* MgHg2Zn2Se5 [I-4m2]: r2SCAN hole mass (harmonic mean over directions) 0.229 m_e
* rock-salt CsF [Fm-3m], +2.25% biaxial strain in the (001) plane: vdW-DF2 hole mass (harmonic mean over directions) 2.041 m_e, energy relative to the unstrained cell 5.540 meV/atom, mean in-plane stress, positive in tension 1.267 GPa
* BaTiAs2O8 [P-3m1]: r2SCAN hole mass (harmonic mean over directions) 1.819 m_e
* Ag2AuTeSe3Br [Cm]: TASK (remark: doubtful) hole mass (harmonic mean over directions) 0.334 m_e
* SrSnF6 [R-3m]: LDA (remark: doubtful) hole mass (harmonic mean over directions) 2.500 m_e
* CaGaAlS4 [Cmcm]: PBEsol (remark: doubtful) hole mass (harmonic mean over directions) 1.319 m_e
* Na2PbSe2 [P-3m1]: TASK hole mass (harmonic mean over directions) 1.089 m_e
* Na2LiInCl6 [R3]: r2SCAN+D3(BJ)-ATM (remark: doubtful) hole mass (harmonic mean over directions) 4.185 m_e
* CuAl2AsSe2 [I-4m2]: PBEsol hole mass (harmonic mean over directions) 0.306 m_e, shear modulus (Hill average) 31.42 GPa, Young's modulus (Hill average) 82.38 GPa, elastic constant C11 125.5 GPa, elastic constant C12 35.69 GPa
* Cs3RbAu4 [Pm-3m]: PBEsol hole mass (harmonic mean over directions) 0.446 m_e, shear modulus (Hill average) 4.30 GPa, Young's modulus (Hill average) 11.33 GPa, elastic constant C11 26.01 GPa, elastic constant C12 2.50 GPa
* AcLaTl2SeS3 [Pm]: optB86b-vdW hole mass (harmonic mean over directions) 0.433 m_e
* Sr2CaMgZn2N4 [Amm2]: HSE06 hole mass (harmonic mean over directions) 0.695 m_e
* ScAlSe2O6F2 [Pm]: r2SCAN+D3(BJ)-ATM hole mass (harmonic mean over directions) 2.138 m_e
* Lu2HfO5 [C2/c]: AK13 (remark: doubtful) hole mass (harmonic mean over directions) 2.740 m_e
* Ga2AlAsSb2 [Imm2]: PBEsol hole mass (harmonic mean over directions) 0.088 m_e, shear modulus (Hill average) 33.73 GPa, Young's modulus (Hill average) 84.68 GPa, Poisson's ratio (Hill average) 0.255, Vickers hardness (empirical estimate) 5.092 GPa
* MgCd2Zn2O5 [Imm2]: PBEsol hole mass (harmonic mean over directions) 0.329 m_e, shear modulus (Hill average) 28.24 GPa, Young's modulus (Hill average) 78.67 GPa, Poisson's ratio (Hill average) 0.393, longitudinal speed of sound in a polycrystal 5.295 km/s
* NaBTiO4 [I-4]: EV93 (remark: doubtful) hole mass (harmonic mean over directions) 3.423 m_e
* Cs2AsOF5 [I4mm]: HLE17 (remark: doubtful) hole mass (harmonic mean over directions) 5.051 m_e
* YSc6InN8 [Cmmm]: r2SCAN hole mass (harmonic mean over directions) 0.419 m_e
* Sn3As2S6 [P-3]: TM hole mass (harmonic mean over directions) 0.299 m_e
* ZrAuAl [F-43m]: WC hole mass (harmonic mean over directions) 0.250 m_e
* HfSi2GeO8 [Cmm2]: GAM hole mass (harmonic mean over directions) 1.814 m_e
* Al3B2P5 [R3m]: TASK hole mass (harmonic mean over directions) 0.354 m_e
* CsAg2Cl2I [P21/m]: r2SCAN (remark: doubtful) hole mass (harmonic mean over directions) 1.970 m_e
* K3H3Br2ClI3 [P1]: r2SCAN (remark: doubtful) hole mass (harmonic mean over directions) 1.524 m_e
* Te5Se3O16 [Pm]: r2SCAN+D3(BJ) (remark: doubtful) hole mass (harmonic mean over directions) 1.231 m_e
* Li2Sr2PAs [P-6m2]: r2SCAN hole mass (harmonic mean over directions) 0.338 m_e
* SrTa2SO5 [Cm]: r2SCAN (remark: doubtful) hole mass (harmonic mean over directions) 5.333 m_e
* Cs2SrCdCl6 [Fm-3m]: PBEsol (remark: doubtful) hole mass (harmonic mean over directions) 1.752 m_e
* Ba3SrAg4Te6 [Cm]: r2SCAN hole mass (harmonic mean over directions) 0.399 m_e
* NaLi5H4At2 [C222]: EV93 hole mass (harmonic mean over directions) 0.856 m_e
* K3AgCl4 [Cmmm]: WC (remark: doubtful) hole mass (harmonic mean over directions) 4.225 m_e